## Mo growth on Mo(321) by thermal ALD, half-cycle A: Mo(CO)6, half-cycle B: O3, doses: 10 Pa for 2 s then 100 Pa for 10 s, with 5 s purges
a mean-field microkinetic model on r2SCAN+rVV10//rev-vdW-DF2 (worse than guessing on published processes) results
remark: this model missed its lab check; every site acts as a step edge in the model; the model has no sink for the precursor's carbon, so any that stays limits growth; saturation is unsure, as dense layers rebuild the surface; unlimited, CVD-like growth from an endless supply of gas, with solid C favoured
net per-cycle Mo growth at 300 °C: 5000 atoms/nm²
net per-cycle Mo growth at 400 °C: 50000 atoms/nm²

## thermal ALD of MoSi2 on Si-terminated tetragonal MoSi2(112) from MoH2Cp2, then SiH3CH3, doses: 10 Pa for 2 s then 100 Pa for 10 s, with 5 s purges
a mean-field microkinetic model on optB88-vdW//rev-vdW-DF2 (worse than guessing on published processes) results
remark: this model missed its lab check; growth from the precursor alone may be false; the model has no sink for the precursor's carbon, so any that stays limits growth; saturation is unsure, as dense layers rebuild the surface; no growth of MoSi2, with solid C favoured; that may be false, as this functional puts deposition too far uphill; not yet steady
net per-cycle Mo growth at 300 °C: 0.00 atoms/nm²
net per-cycle Si growth at 300 °C: 0.00 atoms/nm²

## thermal atomic layer deposition of Mo3Si from MoOCl4 followed by SiH2Cl2 on the Si-terminated Mo3Si(110) surface, doses: 10 Pa for 2 s then 100 Pa for 10 s, with 5 s purges
a mean-field microkinetic model on r2SCAN+rVV10//rev-vdW-DF2 (worse than guessing on published processes) results
remark: this model missed its lab check; some by-products' volatility is assumed; saturation is unsure, as dense layers rebuild the surface; self-limited growth, off the film's composition; the amount may depend on the film's assumed reach
net per-cycle Mo growth at 400 °C: 0.45 atoms/nm²
net per-cycle Si growth at 400 °C: 0.89 atoms/nm²